Within ωB97X-D3(BJ), gaseous GeOF2⁻ (doublet, anion of: difluorooxogermanium) is found to have a harmonic vibrational frequency of mode 1 of 6 (ascending order) of 225 cm⁻¹, a harmonic vibrational frequency of mode 2 of 6 (ascending order) of 228 cm⁻¹, a harmonic vibrational frequency of mode 3 of 6 (ascending order) of 261 cm⁻¹, a harmonic vibrational frequency of mode 4 of 6 (ascending order) of 565 cm⁻¹, a harmonic vibrational frequency of mode 5 of 6 (ascending order) of 580 cm⁻¹ and a harmonic vibrational frequency of mode 6 of 6 (ascending order) of 837 cm⁻¹.
BCl3 adsorbed on bare TiN(111), ending in Ti (coverage 1.08 per nm², intact) was studied in r2SCAN+rVV10 (remark: the slab's magnetism is unchecked; the slab's magnetism is probably much exaggerated; at best metastable, as a reacted form is lower in r2SCAN+rVV10), where its shortest adsorbate–surface B–Ti distance equals 2.50 Å, its shortest adsorbate–surface Cl–Ti distance equals 2.49 Å and its largest change in B–Cl bond distance upon adsorption equals 0.149 Å.
interstitial C at the asymmetric 64° grain boundary (8 -9 1 12)/(3 2 -5 -18) in hcp Ru (site ranked 21 of 106 from the most stable by a learned potential, 0.8 solute atoms per nm²) was studied in LAK + Landauer transport (remark: the same calculation in r2SCAN missed its lab check on pure metals' clean boundaries), where its impurity-induced excess boundary resistance (resistance × area) equals -0.002 fΩ m², its specific resistance equals 0.697 fΩ m², its 1 − T̄ for electrons incident from the (8 -9 1 12) grain (T̄ = mean transmission probability) equals 53.7 %, its 1 − T̄ for electrons incident from the (3 2 -5 -18) grain (T̄ = mean transmission probability) equals 55.7 % and its Landauer conductance per unit area equals 0.7849 ×10¹⁵ S/m².
A Ga atom (bonded to 5 O at 1.84 to 2.11 Å) in amorphous mixed oxide of indium, gallium and zinc in the atomic proportions 3:2:1 (defect-free, quenched sample 1) was studied in HSE06 on r2SCAN geometries (remark: such values missed their lab check; a learned potential made the glass), where its ⁷¹Ga quadrupolar coupling constant C_Q equals 20.9 MHz.
Within HSE06-D3(BJ)//r2SCAN+rVV10, the etch step (*O)SiF3 + SF4(g) → *OSF3 + SiF4(g) (SF4 breaking the last Si-O back bond; once the site has reacted with 2 HF) on α-cristobalite SiO2(101) with 4.9 single silanols per nm² (1.63 nm² cell) is found to have a calculated E_g of the thin slab before reaction, surface states included of 7.73 eV, a vacuum-referenced highest occupied eigenvalue of the slab prior to the step of -9.20 eV, a lowest unoccupied level of the slab relative to the vacuum level before reaction of -1.47 eV, a calculated electronic gap of the thin product slab (surface states included, no gas-phase products present) of 6.75 eV, an E_HOMO − E_vac of the slab (after the step, any gaseous product desorbed) of -9.23 eV and a vacuum-aligned lowest unoccupied level of the product slab, free of gaseous products of -2.48 eV.
COH* → OH* + C* on the Ni-terminated δ-Ni2Si(100) surface (b < a < c) was studied in rev-vdW-DF2, where its C-O bond length in the transition state (breaking bond) equals 2.15 Å, its absolute value of the transition-state imaginary frequency, frozen slab equals 180 cm⁻¹, its net QTAIM charge on the adsorbate in the transition state equals -1.32 e and its zero-point energy correction to the forward activation energy equals -0.05 eV.
the gas-phase dissociative ionization e⁻ + GaH2(OiPr) → GaH2 + OiPr⁺ (rearranged) + 2 e⁻ was studied in r2SCAN-D4//ωB97X-D3(BJ) (remark: not checked against measurements), where its thermochemical threshold at 0 K equals 9.57 eV.
Within r2SCAN + spin-orbit coupling, Ni3Hf (R-3m) (r2SCAN structure) is found to have a ballistic-limit conductance per cross-sectional area, current crossing the (0001) plane of 0.229 ×10¹⁵ S/m², a ballistic-limit conductance per cross-sectional area, current crossing the (10-10) plane of 0.139 ×10¹⁵ S/m², a ballistic-limit conductance per cross-sectional area, current crossing the (11-20) plane of 0.136 ×10¹⁵ S/m² and a ballistic-limit conductance per cross-sectional area, current crossing the (10-11) plane of 0.144 ×10¹⁵ S/m².
Within scalar-relativistic ωB97M-V, an isolated pair of neutral Nb and Te atoms (lowest electronic state found, spin-unrestricted) (remark: unlike r2SCAN's) is found to have a net number of unpaired electrons at 1.4 Å of 1.
Ru(EtCp)2 adsorbed on bare Mo(110) (coverage 0.89 per nm², intact) was studied in rev-vdW-DF2 (remark: partly dissociated, with a bond stretched by over 18%), where its shortest adsorbate–surface Ru–Mo distance equals 2.66 Å.
A free-standing 1.83 nm thick (100) film of Nb (Im-3m) (11 atomic layers, 300 K, current along [001]) was studied in RPBE on rescaled r2SCAN geometries (remark: not checked against measurements), where its width-normalised ballistic conductance for a chemical potential shift of -0.2 eV equals 35.5 G₀/nm, its width-normalised ballistic conductance for a chemical potential shift of -0.1 eV equals 32.7 G₀/nm, its width-normalised ballistic conductance for a chemical potential shift of +0.1 eV equals 24.6 G₀/nm and its width-normalised ballistic conductance for a chemical potential shift of +0.2 eV equals 21.7 G₀/nm.
Within HSE06 on r2SCAN geometries, an In atom (bonded to 6 O; to 5 O without the defect; 3.59 Å from the defect) at interstitial H (charge -1; as H on metal; nearest metals In at 1.8 Å, Zn at 2.0 Å, Ga at 2.9 Å, Ga at 3.0 Å and Ga at 3.2 Å) in InGaZnO4 in the amorphous state (remark: such values missed their lab check, which had only other elements; a learned potential made the glass; usually not the lowest form at this charge; includes a lasting rearrangement of the glass) is found to have a nuclear quadrupole interaction constant C_Q(¹¹⁵In) of -302 MHz.
the gas-phase oxidative addition NiCl2 + NH3 → NiH(NH2)Cl2 was studied in ωB97X-D3(BJ), where its atomic charge of Ni in the first reactant from Hirshfeld population analysis equals 0.41 e, its length of the reacting N–H bond in the second reactant equals 1.01 Å, its Mayer bond order of the second reactant's reacting nitrogen–hydrogen bond equals 1.00 and its net atomic charge of N in the second reactant from Hirshfeld analysis equals -0.33 e.
Within ωB97X-D3(BJ), gaseous MoSF2⁻ (quartet, anion of: difluorosulfidomolybdenum) is found to have a ZPVE of 0.131 eV.
O vacancy with added N near the amorphous SiO2/amorphous InGaZnO4 interface (model 2) (0.5 Å into the amorphous SiO2 from interface 2) was studied in HISS (remark: one site in one model; includes a wider rearrangement of the stack; not checked against measurements), where its E_bind of N (isolated-atom reference, positive = stable against loss of the atom), same charge +2 with and without the atom equals 3.26 eV, its E_bind of N (isolated-atom reference, positive = stable against loss of the atom), same charge 0 with and without the atom equals 5.18 eV, its binding energy of N relative to a free N atom (positive if bound), Fermi level at the VBM of amorphous InGaZnO4 equals 5.35 eV, its binding energy with respect to atomic N (positive = exothermic binding) at E_F = E_V + E_g/2 of amorphous InGaZnO4 equals 3.57 eV and its binding energy E_b referenced to an isolated N atom, positive for a bound state, for the Fermi level at the conduction band minimum of amorphous InGaZnO4 equals 5.89 eV.
Within HSE06-D3(BJ)//r2SCAN+rVV10, the etch step ClF3(g) → ClF2 (on 2 Ni) + F (on 1 Ni) (ClF3 breaking its Cl-F bond) on clean NiO(100) slab (1.38 nm² cell) (remark: not checked against measurements; no Hubbard U) is found to have an energy of reaction, separated reactants to product of -1.71 eV.
a Si dangling bond (backed by two Si and one O) with added F near the interface of HfO2/nitrided SiO2 on Si(001) (0.4 Å into the Si from interface 1, the upper (001) face of Si against SiO2) was studied in DFT-HSE06 (remark: one site in one model; the site was built around H, so may be tight; a lower structure may be missing; not checked against measurements), where its E_bind of F (isolated-atom reference, positive = stable against loss of the atom), same charge 0 with and without the atom equals 6.11 eV, its F binding energy with respect to the isolated atom, Fermi energy at the valence-band edge of Si (positive if binding is favourable) equals 5.82 eV, its F binding energy with respect to the isolated atom, Fermi energy at the centre of the Si band gap (positive if binding is favourable) equals 6.11 eV and its energy required to remove F as a free atom with E_F at the bottom of the Si conduction band equals 6.09 eV.
Within optB86b-vdW, an anti-aligned CdBr2-on-InSe bilayer in the AbbA BaC registry (sites lettered from the bottom, anions in capitals, strained to a common lattice) (remark: not checked against measurements; sensitive to the choice of valence shells) is found to have a vertical separation between the closest atomic planes of neighboring layers of 3.130 Å.
Within HSE06 on r2SCAN geometries, an O atom (bonded to 2 Ga and 1 Zn at 1.82 to 2.05 Å) in amorphous mixed oxide of indium, gallium and zinc in the atomic proportions 1:2:1 (defect-free, quenched sample 3) (remark: such values missed their lab check; a learned potential made the glass) is found to have a ¹⁷O NMR quadrupolar coupling parameter C_Q of 5.02 MHz.
Within DFT-HSE06, wurtzite GaN co-doped with Zn (4.17% of cation sites) and Sn (4.17% of cation sites) (stress-free, one quasi-random Ga44Zn2Sn2N48 cell, single domain) (remark: not checked against measurements) is found to have a piezoelectric stress coefficient e33 of 0.81 C/m2, a piezoelectric stress coefficient e31 of -0.43 C/m2, a piezoelectric stress coefficient e15 of -0.30 C/m2 and an effective thin-film piezoelectric coefficient e31,f of -0.63 C/m2.
the gas-phase reaction MoOCl3 → MoCl3 + O was studied in PBE0-D3(BJ) (remark: not checked against measurements), where its BDE at 298 K equals 567.3 kJ mol⁻¹ and its entropy change of the reaction at 298 K and 1 bar equals 131 J/(mol K).
the electron-induced dipolar dissociation of gaseous VBr2 into Br⁻ and VBr⁺ was studied in PBE0-D3(BJ)//ωB97X-D3(BJ) (remark: not checked against measurements), where its thermochemical threshold at 0 K equals 8.24 eV.
Within r2SCAN molecular dynamics, one impact of a neutral 8 eV He atom on bare W(100) (incident along the normal, on a line that passes 1.16 Å from W at the top and 1.63 Å from W at the top, slab at 0 K) (remark: one trajectory, not a mean) is found to have a d_max(He) below the top atom of the target (negative above it) of -0.50 Å, a smallest projectile–W internuclear distance during the collision of 1.35 Å and an energy of the most energetic W recoil in the target of 0.47 eV.
the gas-phase dissociative electron attachment e⁻ + Mo(NtBu)2Me → Mo(NtBu)2 + CH3⁻ was studied in B2GP-PLYP-D3(BJ)//ωB97X-D3(BJ) (remark: not checked against measurements; a ground state's spin is unsure), where its thermochemical threshold at 0 K equals 3.10 eV.
interstitial O near the interface of amorphous Al2O3 on amorphous InGaZnO4 (2.3 Å into the amorphous Al2O3 from interface 1, bonded to 1 Al + 1 In + 1 O at charge +1, bonded to 2 Al + 1 In at charge -2) was studied in TASK (remark: one site in one model; a metastable level in HSE06; the glass itself may hold the carrier; includes a wider rearrangement of the stack; the defect moves or rebonds away from this site; not converged with the cell's size; the same calculation in HSE06 missed its lab check), where its trap energy E_T − E_V for the 0/-1 transition, with respect to the a-InGaZnO4 valence band equals 0.59 eV and its trap energy E_T − E_V for the -1/-2 transition, with respect to the a-InGaZnO4 valence band equals 0.70 eV.
Within r2SCAN+rVV10//rev-vdW-DF2, CH3CH(CH3)CH3* dissociation to CH3C(CH3)CH3* + H* on the HfN(100) surface exposing both Hf and N (remark: not checked against measurements; the program warned about an electronic state) is found to have a reaction energy with each species adsorbed separately of -0.42 eV.
Ta2N (P-3m1) was studied in DFT-r2SCAN, where its lattice parameter along the a axis equals 3.074 Å and its lattice parameter c equals 4.895 Å. In experiments on it, a = 3.048, c = 4.918 Å (Mo2C type, pseudohexagonal).
the gas-phase dissociative electron attachment e⁻ + Zn(allyl)Me → Zn(allyl)⁻ + CH3 was studied in PBE0-D3(BJ)//ωB97X-D3(BJ) (remark: not checked against measurements), where its thermochemical threshold at 0 K equals 1.78 eV.
the gas-phase dissociative ionization e⁻ + AlBr2I → AlBr2⁺ + I + 2 e⁻ was studied in B2GP-PLYP-D3(BJ)//ωB97X-D3(BJ) (remark: not checked against measurements), where its thermochemical threshold at 0 K equals 10.91 eV.
CCC adsorbed on Si-terminated ZrSi2(021) (axes c < a < b) was studied in RPBE//rev-vdW-DF2 (remark: the same calculation in rev-vdW-DF2 missed its lab check), where its formation energy w.r.t. CH4(g) + H2(g) equals 5.54 eV.
Within rev-vdW-DF2, CH3CH(CH3)NCHCNC(CH2)CH3 adsorbate on NiSi2(111), Si-terminated is found to have a shortest C-Si distance (adsorbate C, surface Si) of 1.93 Å, a shortest C-Ni distance (adsorbate C, surface Ni) of 2.21 Å, a shortest N-Si distance (adsorbate N, surface Si) of 1.82 Å, a longest C-C bond length in the adsorbate of 1.53 Å and a d_max(C-N) within the adsorbate of 1.49 Å.
Within r2SCAN+rVV10, cubic zinc-blende GaN with 8.33% of the cations substituted by Sr and 8.33% by Ti (stress-free, one quasi-random Ga40Sr4Ti4N48 cell) is found to have an average Bader charge per Ga atom of 1.63 e, an average Bader charge per Ti atom of 2.02 e, an average Bader charge per Sr atom of 1.44 e and an average Bader charge per N atom of -1.65 e.